With DFT (r2SCAN), we obtain for HfPd$_9$Ga$_2$ (P4/mmm, no. 123) an interband part of Im ε(ω) at a photon energy of 0.5 eV of 48, an interband part of Im ε(ω) at a photon energy of 0.75 eV of 46, an interband part of Im ε(ω) at a photon energy of 1 eV of 35, an interband part of Im ε(ω) at a photon energy of 1.25 eV of 26, an interband part of Im ε(ω) at a photon energy of 1.5 eV of 25 and an interband part of Im ε(ω) at a photon energy of 2 eV of 32.

Calculations on Y$_2$Sc$_2$Sn$_2$N (I4/mmm, no. 139) with DFT (r2SCAN) yield an interband part of Im ε(ω) at a photon energy of 3 eV of 8.9 and an interband part of Im ε(ω) at a photon energy of 5 eV of 7.9.

With DFT (r2SCAN), we obtain for V$_3$Fe (Fm$\bar{3}$m, no. 225) an interband part of Im ε(ω) at a photon energy of 0.5 eV of 63, an interband part of Im ε(ω) at a photon energy of 0.75 eV of 57, an interband part of Im ε(ω) at a photon energy of 1 eV of 51, an interband part of Im ε(ω) at a photon energy of 1.25 eV of 46, an interband part of Im ε(ω) at a photon energy of 1.5 eV of 41 and an interband part of Im ε(ω) at a photon energy of 2 eV of 34.

With DFT (r2SCAN), we obtain for ScRhCuSi$_2$ (I$\bar{4}$m2, no. 119) an interband part of Im ε(ω) at a photon energy of 3 eV of 10 and an interband part of Im ε(ω) at a photon energy of 5 eV of 8.6.